Calculations on rhombohedral ordered VS1.75Se0.25 in R3m with DFT-PBE yield an E_f of -0.79 eV atom⁻¹.
With DFT-PBE, we obtain for HfSiC2 in P3m1 an E_f of -0.11 eV atom⁻¹.
Calculations on trigonal Co3PdFe2 in P3m1 with revPBE yield an E_f of 0.08 eV atom⁻¹.
With vdW-DF, we obtain for monoclinic ordered Sc0.5Ga0.5N in C2/m (remark: doubtful: it includes the strain energy of another functional's geometry) an E_f of -1.09 eV atom⁻¹.
With MACE-MPA-0 (machine-learned potential), we obtain for trigonal ordered CuAl0.5Ga0.5O2 in P312 an E_f of -1.83 eV atom⁻¹.
With DFT-PBEsol, we obtain for orthorhombic MgAl2HfO6 in Imm2 an E_f of -3.12 eV atom⁻¹.
Calculations on tetragonal LaBi2Pb in P4/mmm with r2SCAN+rVV10 yield an E_f of -0.62 eV atom⁻¹.
Calculations on TiSi in F-43m with DFT-PBEsol yield an E_f of 0.68 eV atom⁻¹. Experiment gives TiSi (orthorhombic, Pnma) a formation enthalpy of -39.2 kcal/mol.
With r2SCAN+rVV10, we obtain for In2Sb2SeTe5 in Cm (remark: doubtful: it includes the strain energy of another functional's geometry) an E_f of -0.27 eV atom⁻¹.
With PET-OMat-S (machine-learned potential), we obtain for vacancy-ordered double perovskite Rb2TiCl6 in Fm-3m an E_f of -2.00 eV atom⁻¹. Measurements on it find a formation enthalpy of -1767 kJ/mol.
Calculations on ZnHgTe2 in P4/mmm with DFT-PBEsol yield an E_f of -0.09 eV atom⁻¹.
Calculations on cubic double perovskite Ba2NaOsO6 with DFT (r2SCAN) yield an E_f of -2.21 eV atom⁻¹.
With PET-OMAD-S (machine-learned potential), we obtain for orthorhombic ordered AlP0.5As0.5 in Ima2 an E_f of -0.49 eV atom⁻¹.
With PET-OMAD-S (machine-learned potential), we obtain for monoclinic YScGa2N4 in Cm an E_f of -1.00 eV atom⁻¹.
With DFT-PBE, we obtain for rhombohedral PdNiSi4 in R-3m an E_f of -0.25 eV atom⁻¹.
Calculations on RuCoSi2 in P21 with DFT (LDA) (remark: doubtful: it includes the strain energy of another functional's geometry) yield an E_f of -0.67 eV atom⁻¹.
With PET-OMAD-S (machine-learned potential), we obtain for cubic LiRhZn2 in Fm-3m an E_f of -0.38 eV atom⁻¹.
With DFT-PBEsol, we obtain for orthorhombic Ba2BeO3 in Cmce an E_f of -2.72 eV atom⁻¹.
Calculations on Ge4Si3C in P3m1 with MS2 yield an E_f of 0.37 eV atom⁻¹.
With DFT-PBEsol, we obtain for orthorhombic ordered Zr0.5Ti0.5Ge in Pmmn an E_f of -0.61 eV atom⁻¹.
With SevenNet-l3i5+D3(BJ) (machine-learned potential), we obtain for BaGaBO3Cl2 in P63/m an E_f of -2.26 eV atom⁻¹.
With rev-vdW-DF2, we obtain for Pb2ZnH6 in I4/mmm an E_f of 0.42 eV atom⁻¹.
With DFT (LDA), we obtain for monoclinic YScInN3 in C2/m (C2/m order with 71% unlike pairs) (remark: doubtful: it includes the strain energy of another functional's geometry) an E_f of -1.42 eV atom⁻¹.
Calculations on trigonal ordered Mg0.25Cd0.5Zn0.25O in P3m1 with MACE-MPA-0+D3(BJ) (machine-learned potential) yield an E_f of -1.63 eV atom⁻¹.
With MACE-MPA-0 (machine-learned potential), we obtain for hexagonal Ni3AlBi in P-6m2 an E_f of -0.01 eV atom⁻¹.
Calculations on orthorhombic Ge2InNbO6 in Amm2 with SevenNet-0 (machine-learned potential) yield an E_f of -1.72 eV atom⁻¹.
With DFT-PBEsol, we obtain for SnGeSi2O8 in P2/m an E_f of -2.16 eV atom⁻¹.
With TPSS, we obtain for orthorhombic RuNbO4 in Cmmm (remark: doubtful: it includes the strain energy of another functional's geometry) an E_f of -1.71 eV atom⁻¹.
With DFT (LDA), we obtain for hexagonal TaMoSe4 in P-6m2 (remark: doubtful: it includes the strain energy of another functional's geometry) an E_f of -0.77 eV atom⁻¹.
Calculations on monoclinic RuNiSi2 in P21 with SevenNet-l3i5 (machine-learned potential) yield an E_f of -0.59 eV atom⁻¹.
Calculations on orthorhombic NbAsF in Cmmm with DFT (r2SCAN) (remark: doubtful: it includes the strain energy of another functional's geometry) yield an E_f of -1.23 eV atom⁻¹.
Calculations on tetragonal GeSb2Se4 in I-4m2 with DFT-PBE yield an E_f of -0.16 eV atom⁻¹.